- tetragonal FeCaPN [P4/nmm], (100) surface plane, 7.3 Å thick film: vdW-DF-cx work function 3.34 eV
- SrIr2In2 [I4/mmm], (100) surface, 6.7 Å film: DFT (LDA) work function 4.11 eV
- monoclinic Al$_{3}$Ga$_{2}$Mg$_{2}$ [C2/m], (100) surface plane, 4.7 Å thick film: DFT-r2SCAN work function 4.10 eV
- rhombohedral PtIrBa$_{6}$ [R$\bar{3}$], (11$\bar{2}$0) surface plane, 11.4 Å thick film: r2SCAN+SOC work function 2.18 eV
- tetragonal InNiSc$_{2}$ [P4/mmm], (110) surface plane, 11.2 Å thick film: MS0 work function 3.75 eV
- LaYPdCu [F-43m], (110) surface, 10.0 Å film: HSEsol+SOC work function 2.88 eV
- CaAu2Zn5 [Immm], (010) surface, 11.1 Å film: DFT-PBEsol work function 4.01 eV
- V2Pd5 [C2/c], (001) surface, 3.5 Å film: DFT-PBEsol work function 4.19 eV
- orthorhombic FeNb$_{8}$ [Fmmm], (001) surface plane, 13.6 Å thick film: DFT-PBEsol work function 4.65 eV
- TiNbSi4 [C2/m], (001) surface, 21.5 Å film: DFT-PBEsol work function 4.45 eV
- rhombohedral Nb$_{2}$CSb [R$\bar{3}$m], (11$\bar{2}$0) surface plane, 6.5 Å thick film: DFT-r2SCAN work function 4.06 eV
- tetragonal Cu$_{2}$V [I4/mmm], (110) surface plane, 8.8 Å thick film: DFT-PBEsol work function 4.44 eV
- ScSbSe2Te [Cm], sheet, 3 layers: DFT (LDA) (remark: doubtful) work function 4.80 eV
- In2SeS [P2/m], (100) surface, 13.9 Å film: HSE03+SOC work function 5.54 eV
- orthorhombic RhMg$_{2}$Sr [Cmcm], (001) surface plane, 12.0 Å thick film: SOGGA work function 3.27 eV
- Sr2PdAg, (110) film, about 13 Å thick, with Cu for the outermost Ag: GAM work function 2.52 eV